- the aqueous cleavage of the Sn-O bond of Sn(OH)3-OZn(OH)(H2O)2 (a cluster model of an oxide of In, Ga, Zn or Sn, such as IGZO or ITO) by HCl, 3 further explicit waters, etchant at 1 mol/L, its parts already together, a path on which the metal first binds the new group: PBE0-D3(BJ)/SMD//B3LYP-D4 (remark: this method missed its lab check; the change with temperature is unreliable; the metal has fewer neighbors than in many solids, so may react far more easily than its film; the metal may hold too few waters; ωB97M-V's barriers on metals are below measured ones; forms with a further bridge, which can be much lower, were left out) log10(k_Eyring/s⁻¹) per bond at 80 °C with 1 mol/L pre-associated etchant 4.1